Simulation summary

GGA-PBE run on InGa2P3 [Cmc21], +1% uniaxial strain along [100] finished: volume = 22.7 Å³ per atom
r²SCAN run on In6TeS2Se3, freestanding sheet finished: calculated smallest direct gap = 1.951 eV
DFT-LDA run on HfWO5 [I4mm, tetragonal] finished: calculated band gap = 1.29 eV
HSE06@PBE run on MgCd3O4 [P3m1] finished: calculated band gap = 1.40 eV
r²SCAN run on RbKNb2O6 [P4/mmm, tetragonal], uniaxial [001] strain of -0.8% finished: mean transverse strain = 0.137 %
SCAN run on CaGa2Sb2 [R-3m, rhombohedral] finished: density of states within about 0.2 eV of the Fermi level = 0.061 states/eV per atom
DFT-LDA run on YSeH [P-6m2, hexagonal], uniaxial [11-20] strain of +1.2% finished: energy relative to the unstrained cell = 1.149 meV/atom, uniaxial stress, positive in tension = 2.014 GPa
GGA-PBEsol run on CoAgNi2 [P6/mmm, hexagonal], using the CoAgCu2 cell parameters finished: density of states within about 0.4 eV of the Fermi level = 1.617 states/eV per atom, spin polarisation near the Fermi level = -75.64 %, largest spin moment on one atom = 1.874 μB
GGA-PBE run on VTaHfC3 [P3m1, trigonal] finished: formation energy = -0.68 eV per atom
SevenNet-l3i5 (machine-learned potential) run on MgCdSn2O6 [R3, rhombohedral], biaxially strained by -1% in the (0001) plane finished: volume = 12.5 Å³ per atom
PET-MAD-S 1.6 (machine-learned potential) run on W3Ta5 [P2/m, monoclinic], applied [001]–[010] shear of +1.5% finished: energy relative to the unstrained cell = 0.543 meV/atom, shear stress = 0.700 GPa
LDA+SOC run on AuCuSn2 [Pnnm] finished: density of states within about 0.2 eV of the Fermi level = 0.340 states/eV per atom